S-decorated V_O near the interface between the (100) face of orthorhombic Hf$_{0.5}$Zr$_{0.5}$O$_{2}$ and amorphous SiO$_{2}$, 0.7 Å from interface 1, on the orthorhombic Hf$_{0.5}$Zr$_{0.5}$O$_{2}$ side by HSE06 hybrid DFT (remark: one site in one model; a metastable level; this method missed its lab check) → position of the +2/+1 level above the valence-band top of orthorhombic Hf$_{0.5}$Zr$_{0.5}$O$_{2}$ 3.02 eV, position of the +1/0 level above the valence-band top of orthorhombic Hf$_{0.5}$Zr$_{0.5}$O$_{2}$ 2.06 eV
bare β-Ga2O3(010), O atom (bonded to H and C, and to Ga of the surface; donating an H bond to O) of intact adsorbed hexafluoroacetylacetone (enol), coverage 0.73 per nm² by r²SCAN+rVV10 (remark: the surface is metastable, as it has a lower form; at best metastable, as a reacted form is lower; a bond of the surface opens) → oxygen–hydrogen bond length 1.07 Å, oxygen–carbon bond length 1.37 Å, length of the O-Ga bond to the substrate 2.02 Å, H···O distance of the donated hydrogen bond 1.37 Å, height h above the top non-H atom of the adsorbate-free slab 1.6 Å
H/Si(100)-(2×1) with H-Si-Si-H dimers, etch step H(g) → H (on the site's neighbour Si), with the surface's Si-Si parted (the first reaction of H• near the Si-Si back bond of (*Si)2(*SiH)SiH; biaxially strained by -2%), in-plane cell area of 1.14 nm² by rev-vdW-DF2//r²SCAN+rVV10 (remark: not checked against measurements) → E(product) − E(separated reactants) -1.11 eV
hydroxylated cubic bixbyite In$_{2}$O$_{3}$(111) (3.4 bridging OH/nm²), surface In atom (bonded to 5 O, and to N of the adsorbate; 1.6 Å below the adsorbate-free surface's top heavy atom) beside reacted Hf(NMe2)4 (turned into C8H25HfN4 (with H from the slab, on In and O)), 0.56 nm⁻² coverage by PBEsol ΔSCF on r²SCAN+rVV10 geometries (remark: its lab check passed, but had no case like this; its calibration, in a metal, may not carry over; other products may be lower) → In 3d5/2 BE (vs. E$_{vac}$ of the adsorbate-free surface, one-point calibration to experiment) 448.34 eV
a shorted capacitor of tetragonal (P4mm) KNbO3 (001) between Ru-ended RuAl(001) electrodes, 16 cation planes thick, ending in NbO2 below and KO above, CsCl-type RuAl strained to fit the film, abrupt single-domain model by TASK on r²SCAN+rVV10 geometries (remark: not checked against measurements; the electrode is strained by up to 5.8%; sensitive to the k-mesh; carriers spilled into the film in r2SCAN+rVV10, so barriers and fields reflect a pinned band edge, not the interface) → up-minus-down polarization difference in n-type SBH, averaged over both electrodes 0.29 eV
amorphous silicon oxycarbide with 9% C and no H (modelled as Si42C10O64), reaction Si-C + HCl → Si-Cl + H-C of one molecule with one Si-C bond, at one 1.89 Å bond picked as typical, with the attacked Si bonded to 2 O and 2 C, and the leaving C to 4 Si at angles of 84°, 103° and 112° to the bond by r²SCAN+rVV10 (remark: this method missed its lab check on reaction energies; the glass is a bond-switching model; other bonds change too) → net reaction energy E$_{rxn}$ (reference: molecule in vacuum and empty glass matrix, negative values favorable) 1.91 eV
clean MgO(100), ligand transfer O* + WOF4 → O-WOF3* + F*, which hands F to a top Mg atom (originally bonded to 5 O), cell area 1.41 nm² by ωB97M-V//r²SCAN+rVV10 (remark: not checked against measurements; a higher saddle may lie on the way; the saddle may be that of another motion) → E$_{a}$ from the adsorbed state 2.50 eV, E$_{TS}$ relative to the separated reactants -0.33 eV, barrier height for the reverse reaction 0.05 eV
α-quartz O$_{2}$Si, P$_\text{Si}$-H$_\text{i}$ pair, spin-polarized, total moment 0 μB at charge state +2 and 1 μB at charge state +1 by r2SCAN meta-GGA (remark: a lower electronic state was found; it has rearranged away from the named sites; one charge is never the lowest (negative U); the pair isn't bound at some charges; from an extrapolated curve; such values missed their lab check) → Franck–Condon shift d$_{FC}$ in charge state +1, from the geometry of charge state +2 4.50 eV
pre-reactive complex in the gas-phase reaction of SnCl$_{4}$ with CH$_{3}$C(O)OH forming Sn(CH$_{3}$C(O)O)Cl$_{3}$ and HCl, S = 0 by ωB97X-D3(BJ) → Sn-Cl internuclear distance for the bond broken in going from reactants to products 2.33 Å, bond order (Mayer) of the Sn–Cl bond broken on going from reactants to products 0.88, H-O internuclear distance for the bond broken in going from reactants to products 0.98 Å, bond order (Mayer) of the H–O bond broken on going from reactants to products 0.90, Sn-O bond distance (bond that forms during the reaction) 2.36 Å, Mayer bond order of the new Sn–O bond made by the reaction 0.29
(0001) slab in vacuum with 7 cation layers cleaved from bulk wurtzite GaN (space group P6_3mc), 2×2 cell, adsorbates: OH⁻ (positive face) and H⁺ (negative face), coverage 3 per 35 Å² on each face by r²SCAN+rVV10 (remark: not checked against measurements) → surface energy γ (mean of both faces, relative to the crystal and free H2O at 0 K) 0.32 J m⁻², energy above the bulk hexagonal wurtzite phase (P63mc) plus free H$_{2}$O at 0 K 50.0 meV per cation, E$_{ads}$ per charge pair put on the faces of the bare film by taking up H$_{2}$O (negative if favourable) -4.699 eV
C$_{2}$H$_{2}$/m-HfO$_{2}$($\bar{1}$11) (clean surface), molecular adsorption, coverage 0.76 nm⁻² by r²SCAN+rVV10 (remark: some Bader basins are ill defined) → adsorbate net charge from Bader analysis -0.05 e
reaction of [Zr(OH)$_{4}$(H$_{2}$O)$_{2}$] with C$_{6}$H$_{9}$NO$_{6}$ in water to give [Zr(C$_{6}$H$_{6}$NO$_{6}$)(OH)(H$_{2}$O)$_{3}$] and 2 H$_{2}$O, ligand, in any protonation state: nitrilotriacetate by LC-ωPBE-D3(BJ)/SMD//B3LYP-D4 with no outer waters (remark: not checked against measurements, and ωB97M-V/SMD's mean absolute error on binding constants is 9.3 log units) → log K at 25 °C 22.4
amorphous In-Ga oxide (In:Ga = 3:1), In atom (bonded to 5 O and 1 H; to 6 O without the defect; 1.94 Å from the defect) at interstitial H (charge -1; as H on metal; nearest metals In at 1.9 Å, In at 1.9 Å, In at 2.4 Å, In at 3.1 Å and In at 3.2 Å) by r2SCAN meta-GGA (remark: such values missed their lab check, which had only other elements; a learned potential made the glass; usually not the lowest form at this charge) → ¹¹⁵In quadrupole coupling C_Q (eQV_zz/h) 163 MHz, quadrupolar asymmetry parameter η$_{Q}$ 0.85
the reaction Sc(MeCp)3* → Sc(cyclo[C(CH2)CHCHCHCH])(MeCp)2* + H* on Al/Sc-terminated Al3Sc(111) precovered with 10.3 Sc per nm², 2.03 nm² cell by optB88-vdW//rev-vdW-DF2 (remark: the same calculation in rev-vdW-DF2 missed its lab check on clean surfaces' barriers; the surface itself rearranges; only an estimate, as no saddle converged; a reactant or product has no intact minimum; it binds differently on the clean surface) → change in apparent activation energy relative to the clean surface, both measured from the gas phase -3.16 eV
the gas-phase ion-pair formation e⁻ + W(CO)5(py) → W(CO)5⁻ + pyridine⁺ + e⁻, py: pyridine by PBE0-D3(BJ)//ωB97X-D3(BJ) (remark: not checked against measurements) → thermodynamic energy threshold E$_{thr}$ at 0 K 8.34 eV
reaction Ru(C6H6)(chd)* → Ru(cyclo[CCHCHCHCHCH])(chd)* + H* on Al-terminated RuAl(100) precovered with 1.2 chd per nm², 1.61 nm² cell, chd: 1,3-cyclohexadiene by optB88-vdW//rev-vdW-DF2 (remark: the same calculation in rev-vdW-DF2 missed its lab check on clean surfaces' barriers; the barrier may be too low, as DFT didn't follow the whole path; any barrier to entering the layer is left out) → transition-state level on the energy profile, with the gas-phase reactant as zero -0.25 eV
NH$_{3}$-assisted hydrolysis of the Si–H bond in SiF$_{3}$-H in aqueous solution, 3 additional explicit H₂O, etchant at 1 mol L⁻¹, associative reaction path by r²SCAN-D4/SMD//B3LYP-D4 (remark: this method missed its lab check; the change with temperature is unreliable) → log10 of the Eyring rate constant per bond (s⁻¹) at 80 °C and 1 M etchant 2.2
a shorted capacitor of polar (Pca21) HfO2 (001) between Ti-ended TiN(111) electrodes, 8 cation planes thick, rock-salt TiN strained to fit the film, abrupt single-domain model, polarization counted from cubic fluorite, with 1/2 O removed and 1/2 F added for each outermost cation at its top interface, polarized away from the top interface, planes counted from the interface that the polarization points away from by r²SCAN+rVV10 (remark: not checked against measurements) → polar cation–anion off-centring along the film normal in cation layer 2 0.27 Å, polar cation–anion off-centring along the film normal in cation layer 3 0.28 Å, polar cation–anion off-centring along the film normal in cation layer 4 0.28 Å, polar cation–anion off-centring along the film normal in cation layer 5 0.29 Å, polar cation–anion off-centring along the film normal in cation layer 6 0.29 Å, polar cation–anion off-centring along the film normal in cation layer 7 0.29 Å
vapor-phase conversion of RhHCl$_{2}$ and SiH$_{4}$ into RhH$_{2}$Cl and SiH$_{3}$Cl by exchange of ligands by PW6B95-D3(BJ)//ωB97X-D3(BJ) (remark: not checked against measurements; DFT didn't confirm the whole path; the saddle lies below the separated products; part of the path wasn't followed, so the barrier may be higher) → activation enthalpy ΔH‡ at 298 K relative to separated reactants (singlet pathway) -95.9 kJ/mol
decomposition of Si$_{3}$H$_{8}$* to SiH$_{3}$SiHSiH$_{3}$* + H* over silicon-terminated TaSi$_{2}$(10$\bar{1}$2) with preadsorbed fluorine (15.7 atoms/nm²), A = 1.53 nm² by harmonic transition-state theory on optB88-vdW//rev-vdW-DF2 (remark: the same calculation in rev-vdW-DF2 missed its lab check on clean surfaces' barriers; the layer has a lower arrangement that the search missed; the surface itself rearranges; counts from the reactant's rearranged layer; the top may be too high, as its layer is in a higher form than the reactant's; the search may have missed a lower arrangement of the layer; may include a further rebuilding of the surface) → log10 of the reactive uptake coefficient at 300 °C, excluding site blocking by the layer -11.7
silicon-rich amorphous SiN:H network in which H makes up 13% of the atoms (Si$_{52}$N$_{56}$H$_{16}$ cell), one H2 molecule by rev-vdW-DF2 on r²SCAN+rVV10 geometries (remark: not checked against measurements; the glass is a bond-switching model) → solution energy at the most stable site (relative to the free gas, negative if bound, median of 5 cells) -0.12 eV
TaC [Fm-3m], He trapped at a vacancy of Ta by PBEsol on rescaled r²SCAN geometries (remark: not checked against measurements) → log10 of the vacancy-to-host-atom ratio at which half of the helium is trapped at 100 °C -68.3, log10 of the vacancy-to-host-atom ratio at which half of the helium is trapped at 400 °C -38.0, log10 of the vacancy-to-host-atom ratio at which half of the helium is trapped at 800 °C -23.9
an O vacancy near the interface of orthorhombic HfO2(100) on amorphous Al2O3, 2.8 Å into the orthorhombic HfO2 from interface 2, at a site bonded to 4 Hf by HSE06 hybrid DFT (remark: one site in one model) → total spin magnetization in charge state 0 0.00 μB, d(Hf–Hf), shortest across the vacancy in the 0 charge state 3.23 Å
solid Fe(C5H4F)2 (C5H4F has SMILES Fc1cc[cH-]c1), molecular solid, P21/c, 4 f.u. per primitive cell by r²SCAN-D4//rev-vdW-DF2 (remark: the same calculation in rev-vdW-DF2 missed its lab check on differences between like compounds; melting and decomposition are ignored; this method overstates metal-organics' vapor pressures, on average over tenfold) → decadic logarithm of the saturation pressure p$_{sat}$ in Pa at 0 °C 0.7, decadic logarithm of the saturation pressure p$_{sat}$ in Pa at 25 °C 2.0, decadic logarithm of the saturation pressure p$_{sat}$ in Pa at 50 °C 3.0, decadic logarithm of the saturation pressure p$_{sat}$ in Pa at 100 °C 4.7, temperature at which the vapour pressure of the solid reaches 1 Torr 302 K